Calculated properties

Within HSE06, Rh3Mg2In [P4/mmm] is found to have an E_f of -0.68 eV/atom.

FeCoRuGe [R-3m, rhombohedral] (2:2 superlattice) was studied in BLYP (remark: doubtful: it includes the strain energy of another functional's geometry), where its E_f equals 0.03 eV/atom.

Within LDA, TaNi [Pmma, orthorhombic] (remark: doubtful: it includes the strain energy of another functional's geometry) is found to have an E_f of -0.17 eV/atom.

In the lab, CaGeO3 (triclinic, P-1) shows a formation enthalpy of -1285.3 kJ/mol (298 K). Within AM05, cubic calcium metagermanate perovskite (remark: doubtful: it includes the strain energy of another functional's geometry) is found to have an E_f of -2.20 eV/atom.

Within HSE06, TiFeIrGa [F-43m, cubic] is found to have an E_f of -0.61 eV/atom.

Mn₅Co [Cmmm, orthorhombic] was studied in MACE-MPA-0 (machine-learned potential), where its E_f equals -0.04 eV/atom.

Mn₂NiPdAl₄ [Pmmm, orthorhombic] (1:1 superlattice) was studied in BEEF-vdW, where its E_f equals -0.52 eV/atom.

Within WC, ZrTiGe2O8 [I-4m2] (1 + 1 superlattice) (remark: doubtful: it includes the strain energy of another functional's geometry) is found to have an E_f of -2.40 eV/atom.

HfMn₂Co₂Zn [Imm2, orthorhombic] (1:1 superlattice) was studied in LDA (remark: not the ground state; doubtful: it includes the strain energy of another functional's geometry), where its E_f equals -0.19 eV/atom.

WPtRhCo [Ama2, orthorhombic] (1:1 superlattice) was studied in r2SCAN+rVV10 (remark: doubtful: it includes the strain energy of another functional's geometry), where its E_f equals -0.17 eV/atom.

RhSn₂ [Cmce, orthorhombic] was studied in r2SCAN, where its E_f equals -0.40 eV/atom.

In the lab, RhSi (P213) shows a formation enthalpy of -122.17 kJ/mol. MnP-type rhodium silicide was studied in PBEsol, where its E_f equals -0.89 eV/atom.

Within r2SCAN+rVV10, NbPt2 [Immm] (remark: doubtful: it includes the strain energy of another functional's geometry) is found to have an E_f of -0.75 eV/atom.

CoCuPtAl₂ [Pmm2, orthorhombic] (1:1 superlattice) was studied in r2SCAN, where its E_f equals -0.34 eV/atom.

Within PET-OMat-S (machine-learned potential), Cs₂MoBr₆ [P-3m1, trigonal] is found to have an E_f of -1.30 eV/atom.

MgAl2Se2S2 [C2] (1 + 1 superlattice) was studied in PET-OMAD-S (machine-learned potential), where its E_f equals -1.07 eV/atom.

Within rev-vdW-DF2, HfTiBr3Cl3 [P31m] (1 + 1 superlattice) is found to have an E_f of -1.72 eV/atom.

K2ZrTiO6 [Cm] (1 + 1 superlattice) was studied in MACE-MPA-0 (machine-learned potential), where its E_f equals -2.50 eV/atom.

PtAlIn [P4/nmm, tetragonal] (1:1 superlattice) was studied in WC, where its E_f equals -0.68 eV/atom.

Cs4Cd4P2BiSb [P4mm] (1 + 1 superlattice) was studied in revTPSS (remark: doubtful: it includes the strain energy of another functional's geometry), where its E_f equals -0.32 eV/atom.

Within OFR2, CoNiIr₄Si₄ [P-3m1, trigonal] (2:2 superlattice) is found to have an E_f of -0.56 eV/atom.

HfZrTi₂Se₂Te₆ [Pm, monoclinic] (2:2 superlattice) was studied in r2SCAN+D3(BJ), where its E_f equals -1.03 eV/atom.

HfRuGe [P-6m2, hexagonal] was studied in PBEsol, where its E_f equals -0.58 eV/atom.

In the lab, Zr2Si (I4/mcm) shows a formation enthalpy of -49.8 kcal/mol, or -0.72 eV/atom (298 K). Within HSE06, Zr2Si [I4/mcm] is found to have an E_f of -0.88 eV/atom.